Computed values

La2Pd6Zn(0001) surface [P-3m1], 11.7 Å film | HSE (remark: doubtful) | WF 4.4 eV